DFT results

Task: estimate the r2SCAN+U result for a neutral O vacancy in Ni5GeO4(BO3)2 in Pnma.
Answer: vacancy-induced change in total magnetic moment 0.00 μ_B

Task: estimate the r2SCAN result for a neutral W vacancy in CsTbW2O8 in C2/c (remark: 4f moments left out).
Answer: vacancy-induced change in total magnetic moment 0.00 μ_B

Q: What does r2SCAN give for a neutral nitrogen-site vacancy (V_N) in tetragonal Ga2N4SnZn in I-42m (remark: unsure)?
A: The vacancy-induced change in total magnetic moment is 0.00 μ_B.

Q: What does r2SCAN give for a neutral sulfur-site vacancy (V_S) in triclinic Ga16S31Sr8 in P1?
A: The vacancy-induced change in total magnetic moment is 0.00 μ_B.

Q: What does r2SCAN give for a neutral oxygen-site vacancy (v_O) in rhombohedral MoO6V3 in R3?
A: The vacancy-induced change in total magnetic moment is 0.05 μ_B.

Task: estimate the r2SCAN+rVV10 result for a neutral Cd vacancy in MgCd3Se4 in P-43m.
Answer: vacancy-induced change in total magnetic moment 0.00 μ_B

Q: What does r2SCAN give for a neutral nitrogen-site vacancy (V_N) in orthorhombic BHf4N2 in Cmcm?
A: The vacancy-induced change in total magnetic moment is 0.00 μ_B.

Task: estimate the r2SCAN+rVV10 result for a neutral selenium-site vacancy (V_Se) in monoclinic GeKLaSe4 in P2_1.
Answer: vacancy-induced change in total magnetic moment 0.00 μ_B

Task: estimate the r2SCAN result for a neutral Zn vacancy in Zn2TaN3 in Cmc21.
Answer: vacancy-induced change in total magnetic moment 2 μ_B

Q: What does r2SCAN give for a neutral N vacancy in NaZr3N4 in Pm-3m?
A: The vacancy-induced change in total magnetic moment is 0.88 μ_B.

Task: estimate the r2SCAN+U result for a neutral oxygen-site vacancy (V_O) in monoclinic MnO6Si2Zn in P2_1/c.
Answer: vacancy-induced change in total magnetic moment 0.00 μ_B

Q: What does r2SCAN give for a neutral thallium-site vacancy (V_Tl) in orthorhombic Ho3Tl5 in Cmcm (remark: 4f moments left out)?
A: The vacancy-induced change in total magnetic moment is 0.00 μ_B.

Task: estimate the r2SCAN+rVV10 result for a neutral Pd vacancy in PdSeS in P212121.
Answer: vacancy-induced change in total magnetic moment 0.42 μ_B

Task: estimate the r2SCAN+U result for a neutral oxygen-site vacancy (V_O) in orthorhombic O9Pb3Ti2Zr in Pmm2.
Answer: vacancy-induced change in total magnetic moment 0.00 μ_B

Task: estimate the r2SCAN result for a neutral antimony-site vacancy (V_Sb) in ullmannite-type PdSbTe.
Answer: vacancy-induced change in total magnetic moment 0.00 μ_B

Q: What does r2SCAN give for a neutral sulfur-site vacancy (V_S) in chalcopyrite CuS2Tl?
A: The vacancy-induced change in total magnetic moment is 0.00 μ_B.

Q: What does r2SCAN give for a neutral barium-site vacancy (V_Ba) in orthorhombic BaO4PRb in Pnma?
A: The vacancy-induced change in total magnetic moment is 1.99 μ_B.

Q: What does r2SCAN give for a neutral oxygen-site vacancy (V_O) in tetragonal NbO6Ti2 in P4_2/mnm?
A: The vacancy-induced change in total magnetic moment is 2.22 μ_B.

Q: What does r2SCAN give for a neutral O vacancy in Mn2SiO4 in Pnma?
A: The vacancy-induced change in total magnetic moment is 0.00 μ_B.

Q: What does r2SCAN+rVV10 give for a neutral Te vacancy in Sn2Ge4Te7 in R-3m?
A: The vacancy-induced change in total magnetic moment is 0.00 μ_B.

Q: What does r2SCAN+rVV10 give for a neutral sulfur-site vacancy (V_S) in osarsite (AsOsS)?
A: The vacancy-induced change in total magnetic moment is 0.00 μ_B.

Task: estimate the r2SCAN+rVV10 result for a neutral silver-site vacancy (V_Ag) in trigonal AgPd2Se3 in P-3m1.
Answer: vacancy-induced change in total magnetic moment 0.00 μ_B

Q: What does r2SCAN give for a neutral N vacancy in Sc8N7 in Fm-3m?
A: The vacancy-induced change in total magnetic moment is 0.00 μ_B.

Task: estimate the r2SCAN result for a neutral gallium-site vacancy (V_Ga) in low-cristobalite GaO4P.
Answer: vacancy-induced change in total magnetic moment 1 μ_B